Formula  Case  Method  Remark  ¹⁷O Fermi contact term [MHz]  Anisotropic part b of the ¹⁷O hyperfine interaction (A∥ = a_iso + 2b) [MHz]  e²qQ/h for ¹⁷O [MHz]  Integrated spin magnetization in the atom's Voronoi volume [electrons]
α-quartz silicon dioxide  (P_Si + F_O) complex, charge +1, spin 1/2, about C1 symmetry, nucleus: O with 2 Si at 1.62 Å, 2.77 Å from the atom with the most spin  DD-PBE0 on HSE06 geometries  this charge is never the stable one  -61.7  -10.1  -5.31  0.077